Calculated properties

Formula	System	Method	Remark	E<sub>B</sub>(W 4f7/2) (E<sub>F</sub> = 0, calibrated to one experimental line) [eV]	W 4f7/2 binding energy shift relative to the substrate peak [eV]
W(110) (clean surface)	surface W atom (bonded to 10 W, and to Zn of the adsorbate; level with the adsorbate-free surface's top heavy atom; one of 3 alike) beside reacted ZnEt2 (split into C2H5Zn (on W) and C2H5 (on W)), adsorbed at an areal density of 0.88/nm²	PBEsol ΔSCF on r2SCAN+rVV10 geometries	its lab check passed, but had no case like this; other products may be lower	31.10	-0.29